| crystal | symmetry | case | theory | energy of formation [eV/atom] |
|---|---|---|---|---|
| Ni2HfO4 | #62 | - | r2SCAN+U | -2.22 |
| AgGeF3 | #36 | - | r2SCAN | -1.90 |
| Zn3MnFe8S16 | P-421c | - | r2SCAN | -0.63 |
| ordered GaAs0.8P0.2 | #119 | - | r2SCAN+rVV10 | -0.45 |
| RuIrO5 | #129 | - | r2SCAN+rVV10 | -0.66 |
| CBi | #164 | treated as non-magnetic | r2SCAN+rVV10 | 0.04 |
| ErZrSbO5 | #60 | treated as non-magnetic | r2SCAN+rVV10 | -3.15 |
| Y3O3TeCl | #160 | - | r2SCAN+rVV10 | -3.32 |